Computed values

monoclinic Ag1 Cl6 Cu2 K2 in C2/m by r2SCAN+U+rVV10 => EFG tensor eigenvalue V_zz for K -0.66 ×10²¹ V/m², EFG asymmetry (K) 0.41, magnitude of C_Q(K) 0.964 MHz, maximum potassium nuclear quadrupole resonance (NQR) frequency 0.496 MHz, EFG tensor eigenvalue V_zz for Ag 0.88 ×10²¹ V/m², EFG asymmetry (Ag) 0.98